DD-PBE0 on HSE06 geometries gives a Lu substitutional on Hf neighboring a Si substitutional on Hf in monoclinic HfO2 in P2_1/c, #14 (charge 0, spin 1/2, about C1 symmetry, nucleus: Lu with 7 O at 2.13 to 2.85 Å, part of the defect, 4.64 Å from the atom with the most spin) (remark: a lower, rearranged state exists; the isotropic part lacks core polarization) an isotropic hyperfine constant a_iso of lutetium-175 of 7.92 MHz and an anisotropic ¹⁷⁵Lu hyperfine constant b (A∥ = a + 2b) of 2.98 MHz.